Compound, Symmetry, Case, Method, Remark, Result, measured
WTi2ZrN2(010), Amm2, slab thickness = 13.8 Å, DFT-LDA, -, work function Φ 3.1 eV, -
Ga2NiV, P4/mmm, -, MACE-MPA-0 (machine-learned potential), without LO-TO splitting, highest-frequency Γ mode without LO–TO splitting 202 1/cm, -
Cu2NiO3, Pmmn, "(100) surface, 3.9 Å film", HSE, not the ground state; doubtful: it includes the strain energy of another functional's geometry, E_surf 0.9 J/m2, -
CaRuIrSi2, I-4m2, "(100) surface, 8.2 Å film", HSE, -, density of states N(E) averaged over approximately EF ± 0.2 eV 0.385 states/eV per atom, -
LiNbO3-type MgTiO3, R3c, -, HISS, -, calculated largest Eg near the Fermi energy 5.930 eV; calculated electronic gap between occupied and empty levels 5.930 eV, "MgTiO3 (geikielite, R-3): band gap 3.7 eV"
NbSr2N3, C2/c, -, r²SCAN, -, formation energy from the elements -1.3 eV per atom, -
auricupride (Cu3Au), -, -, GAM, -, density of states N(E) averaged over approximately EF ± 0.4 eV 0.287 states/eV per atom, -
Co2TiSc(110), P4/mmm, slab thickness = 6.3 Å, r²SCAN, doubtful, density of states N(E) averaged over approximately EF ± 0.2 eV 0.792 states/eV per atom; DOS spin polarization near EF -21.12 %; highest spin moment of any atom 1.343 Bohr magnetons, -